TiMnNiAl intermetallic (F-43m, cubic) by r2SCAN → n(Al 3p) per atom summed over filled states 2.6, occupied Al 3p band centre relative to EF -3.19 eV
mercury tin selenide (HgSnSe) (P3m1, trigonal) by HSE06 → computed band gap with SOC 0.00 eV
vanadium tungsten silicide (V₂WSi₆) (C222, orthorhombic) by r2SCAN → DOS at EF with SOC 0.37 per eV per atom, E_coh with spin-orbit coupling 5.37 eV/atom
YZrZn₄ intermetallic (Pmmm, orthorhombic) by r2SCAN → N(EF) 0.67 per eV per atom
CsKSnSeS₂ (C2/m, monoclinic) by r²SCAN+SOC → valence-band spin-splitting energy 0.00 meV, k-linear spin-splitting coefficient of the valence band 0.00 eV Å, conduction-band spin splitting 0.00 meV, spin-splitting coefficient αCB 0.00 eV Å
C₆H₉CdCl₂N₃S (P-1, triclinic) by r²SCAN+rVV10 → avg. Bader charge (Cd) 1.16 e, avg. Bader charge (C) 0.29 e, avg. Bader charge (N) -1.00 e, avg. Bader charge (H) 0.16 e, avg. Bader charge (S) -0.01 e, avg. Bader charge (Cl) -0.67 e
Li2Ba2UO6 (R-3m) by r2SCAN → E_hull 35 meV atom⁻¹, energy of cohesion 5.67 eV/atom, ρ_calc 6.29 g/cm³, energy of formation including the spin-orbit interaction -2.997 eV/atom
C12H10Cl3NO3S (P21/m) by r²SCAN+rVV10 → effective electron mass in the b direction 6.3 m_e, effective mass of electrons at an angle of 5° to the crystallographic a axis 8.1 m_e, electron mass 5° off the ab-plane normal 34 m_e
Zr₃Ir₂Zn intermetallic (Pmma, orthorhombic) by r2SCAN → shortest Zr–Ir bond length 2.75 Å, shortest Zr–Zn bond length 2.84 Å
FeNi₅ intermetallic (Cmmm, orthorhombic) by r2SCAN → spontaneous magnetization 1.20 T, spin polarisation P(EF) -55 %
LaSc₂MgAu₄ intermetallic (R-3m, rhombohedral) by r2SCAN → avg. Bader charge (La) 1.60 e, avg. Bader charge (Sc) 1.63 e, avg. Bader charge (Mg) 1.59 e, avg. Bader charge (Au) -1.61 e
strontium nickel rhenium oxide (SrNiReO₆) (C2, monoclinic) by r²SCAN+U → valence band edge splitting ΔEv between spin channels 0.33 eV, spin splitting between the conduction band edges 0.79 eV
SrAu₅In₂ intermetallic (Immm, orthorhombic) by r2SCAN → Im ε_inter at ħω = 3 eV 6.0, Im ε_inter at ħω = 5 eV 4.1
La₂Y₃Ga₄ intermetallic (P2₁/c, monoclinic) by r2SCAN → 46 component of the elastic stiffness tensor in Voigt notation -5.4 GPa
Pt5AlP (P4/mmm) by r2SCAN → spectral reflectance R(λ) at 450 nm 61 %, spectral reflectance R(λ) at 550 nm 61 %, spectral reflectance R(λ) at 633 nm 62 %, spectral reflectance R(λ) at 650 nm 62 %
Sr₂Pd₂Zn intermetallic (C2/c, monoclinic) by r2SCAN (remark: metallic, and in good metals electrons carry most of the heat) → Pugh's ductility index (B/G) 2.31, longitudinal wave speed cL 3.67 km s⁻¹, shear sound velocity 1.92 km s⁻¹, Debye sound velocity vD 2.15 km s⁻¹, Debye temperature TD 222 K, minimum lattice thermal conductivity κ_min 0.50 W m-1 K-1